Q: What does SevenNet-0 (machine-learned potential) give for NbMo3CN3 (P3m1) (+2.4% biaxial strain in the (0001) plane, other dimensions held)?
A: The strain energy Es is 24.12 meV per atom and the mean biaxial stress (tension positive) is 14.14 GPa.

Task: estimate the SOGGA result for NbAs2 (C2/m) (-3% biaxial strain in the (100) plane).
Answer: strain energy Es 28.44 meV per atom and mean biaxial stress (tension positive) -8.905 GPa

Q: What does PET-OMAD-S (machine-learned potential) give for Sr3Al2Ge2 (Immm) (-2.25% biaxial strain in the (100) plane, other dimensions held)?
A: The strain energy Es is 8.740 meV per atom and the mean biaxial stress (tension positive) is -2.374 GPa.

Q: What does PET-MAD-S 1.6 (machine-learned potential) give for pyrite PtN2 (+0.8% biaxial strain in the (001) plane)?
A: The strain energy Es is 2.681 meV per atom and the mean biaxial stress (tension positive) is 5.685 GPa.

Q: What does optPBE-vdW give for ordered PbS0.25Te0.75 (P4/mmm) (+2% uniaxial strain along [001])?
A: The strain energy Es is 4.124 meV per atom and the stress along the uniaxial loading direction (positive for tension) is 1.882 GPa.

Q: What does r²SCAN+D3(BJ)-ATM give for thoreaulite (Ta2SnO6) (-2% uniaxial strain along [010])?
A: The strain energy Es is 2.484 meV per atom and the stress along the uniaxial loading direction (positive for tension) is -3.015 GPa.

Task: estimate the HSE result for SrMoO3 (Imma) (-0.75% uniaxial strain along [001]).
Answer: strain energy Es 0.451 meV per atom and stress along the uniaxial loading direction (positive for tension) -1.577 GPa

Task: estimate the MACE-MPA-0 (machine-learned potential) result for WTiSn2Se8 (C2/m) (-1% biaxial strain in the (001) plane).
Answer: strain energy Es 0.944 meV per atom and mean biaxial stress (tension positive) -0.589 GPa

Q: What does PET-OMat-S (machine-learned potential) give for Co3Ag4Cu (P2/m) (+0.5% biaxial strain in the (001) plane)?
A: The strain energy Es is 0.429 meV per atom and the mean biaxial stress (tension positive) is 0.934 GPa.

Q: What does GGA-PBEsol give for HfSn3O8 (Cmmm) (-2.25% biaxial strain in the (100) plane)?
A: The strain energy Es is 21.75 meV per atom and the mean biaxial stress (tension positive) is -12.84 GPa.

Task: estimate the PET-OMat-S (machine-learned potential) result for HfCoGe (Pnma) (+1.5% biaxial strain in the (010) plane).
Answer: strain energy Es 4.502 meV per atom and mean biaxial stress (tension positive) 3.142 GPa

Q: What does PET-OMAD-S (machine-learned potential) give for Sn7S2Se2Te3 (C2/m) (-3% uniaxial strain along [100])?
A: The strain energy Es is 5.935 meV per atom and the stress along the uniaxial loading direction (positive for tension) is -2.323 GPa.